Calculated properties

interstitial H in non-crystalline In-Si oxide of metal ratio In:Si = 5:1, 155-atom sample no. 5 by HISS + transition-state theory with r2SCAN prefactors (remark: a learned potential made the glass; the activation energy is too high, to judge by measurements on In-Ga-Zn oxides) → log10 D (cm²/s) at 100 °C, q = +1 -17.8, log10 D (cm²/s) at 200 °C, q = +1 -14.3, log10 D (cm²/s) at 300 °C, q = +1 -12.0, log10 D (cm²/s) at 400 °C, q = +1 -10.4